Compound, Symmetry, System, Functional, Remark, Result
monoclinic hafnium dioxide, "P2_1/c, monoclinic", "interstitial B, charge -2, spin 1/2, about C1 symmetry, nucleus: O with 3 Hf at 2.02 to 2.13 Å, 2.68 Å from the atom with the most spin", PBEsol on HSE06 geometries, this charge is never the stable one, ¹⁷O isotropic hyperfine coupling constant -10.7 MHz; electron–nuclear dipolar coupling constant T for ¹⁷O (A∥ = A_iso + 2T) -4.38 MHz; ¹⁷O quadrupole coupling constant 0.67 MHz; atomic spin population (Voronoi partitioning) 0.033 electrons
amorphous InGaZnO4, -, "O atom (bonded to 2 In and 1 Zn; 3.62 Å from the defect) at an O vacancy (charge 0; the missing O was bonded to 3 In and 1 Ga; nearest metals Ga at 1.8 Å, In at 2.0 Å, In at 2.3 Å, In at 2.6 Å and Ga at 3.6 Å)", HSE06 on r2SCAN geometries, such values missed their lab check; a learned potential made the glass; it may ionize in a larger cell, C_Q (e²qQ/h) of ¹⁷O 4.06 MHz
W2N (ditungsten nitride), "I4_1/amd, tetragonal", "randomly distributed substitutional H on N sites, 3.1 per 100 lattice sites, or 9% of the N sites", GGA-PBEsol, -, theoretical density 17.9 g/cm3; volume change relative to the perfect crystal with the same number of lattice sites (uncertainty at least 0.5 percentage points) -0.6 %
monoclinic gallia, -, "Ga-site Tc, on the Ga site with 6 O neighbours at a mean 2.00 Å, net spin 1 μB at charge +3 and 2 μB at charge +2, in a metastable form at charge +3", DD-r2SCAN, such values missed their lab check, "vertical transition energy for radiative electron capture, initial charge state +3 3.88 eV"
amorphous phase of In-Ga-Zn-O with 3:1:2 cation stoichiometry, -, "O atom (bonded to 2 In and 2 Zn at 1.90 to 2.24 Å), defect-free, quenched sample 2", LAK on r2SCAN geometries, such values missed their lab check; a learned potential made the glass, C_Q (e²qQ/h) of ¹⁷O -1.76 MHz
tungsten substituting for indium together with added hydrogen near the amorphous Al2O3/amorphous In3GaZn2O8 interface, -, 2.5 Å into the amorphous In3GaZn2O8 from interface 1, HSE06 hybrid DFT, one site in one model; includes a wider rearrangement of the stack; its depth differs with its charge; not checked against measurements, "dissociation energy for release of a free H atom, EF = E_VBM of a-In3GaZn2O8 5.93 eV; energy gain on capture of a free H atom (positive if bound), Fermi level at the centre of the a-In3GaZn2O8 gap 4.79 eV; energy released on binding a free H atom, with the Fermi level at the conduction-band minimum of amorphous In3GaZn2O8 3.66 eV"
first activated complex formed when an aqueous OH⁻ ion breaks the silicon–oxygen bond of the SiO2 model compound Si(OH)2F-OSi(OH)3, -, "4 further explicit waters, etchant at 1 mol/L, associative path; at this point: Si-O forms and H transfer", ωB97M-V/SMD//B3LYP-D4, -, "Wiberg bond order between the central Si and the leaving O 0.67; intrinsic atomic orbital partial charge on the central silicon atom 1.92 e; leaving-oxygen IAO charge -1.03 e; WBI(Si–O, forming) 0.41"
polar orthorhombic (Pca21) Hf0.5Zr0.5O2 with Al on 6.25% of the cation sites and compensating vacancies on 1.56% of the O sites, -, "(001) film at -3% biaxial strain, one quasi-random Hf15Zr15Al2O63 cell, uniform polarization reversal with oxygen crossing the cation planes, through Pbcm", HSE06 on r2SCAN+rVV10 geometries, not checked against measurements, "transition-state energy for polarization switching, relative to the initial polar state 122.4 meV per formula unit"
amorphous ternary oxide containing indium and zinc in a mole ratio of 1 to 5, -, "O atom (neighbours Zn at 1.95 Å (which has 4 O), Zn at 1.98 Å (4 O), Zn at 2.02 Å (4 O), Zn at 2.03 Å (4 O); 2.31 Å from the defect) at interstitial H (charge 0; as H on metal; nearest metals Zn at 1.7 Å, Zn at 1.7 Å, Zn at 2.4 Å, Zn at 2.7 Å and Zn at 2.8 Å)", LAK on r2SCAN geometries, a learned potential made the glass; this form is never the stable one in HSE06, isotropic hyperfine interaction constant of the ¹⁷O nucleus -51.0 MHz; principal ¹⁷O HFCC (smallest in magnitude) -25.0 MHz; ¹⁷O HFC tensor principal value of intermediate magnitude -25.0 MHz; ¹⁷O hyperfine tensor eigenvalue of greatest magnitude -104 MHz
clean Rh(111), -, "reaction Et* + H* → C2H6 (ligand's removal by adsorbed hydrogen; following C2H6 → Et* + H*), 0.99 nm² cell", RPBE//r2SCAN+rVV10, not checked against measurements; its electronic state is in doubt; r2SCAN+rVV10's magnetism here may be an artefact, "reaction energy to the separated products -0.80 eV; E_rxn, adsorbed final state, no desorption -0.49 eV; ΔE_des of the gaseous product -0.30 eV"
Si-H-terminated α-cristobalite SiO2(101) (4.9 groups/nm²), -, "HfCl4 adsorbed, 1.63 nm² cell, gas at 10 Pa", transition-state theory on ωB97M-V//r2SCAN+rVV10, not checked against measurements, "log10 θ_mol,eq (fractional, non-reactive) at 250 °C -8.8"
wurtzite GaN doped with 8.33% La on the cation sites, -, "(0001) film at +3% biaxial strain, one quasi-random Ga44La4N48 cell", DFT-LDA, not checked against measurements, thickness-mode electromechanical coupling coefficient kt² 5.0 %